First-principles data

Q: What does PBEsol give for CsScCdBr6 (cesium scandium cadmium bromide) (P312, no. 149) (remark: doubtful)?
A: The effective mass of electrons is 1.06 m₀.